Computed values

Crystal	Symmetry	Method	Bulk modulus B0 [GPa]
potassium manganese chloride	Pnma	r²SCAN+U+rVV10	36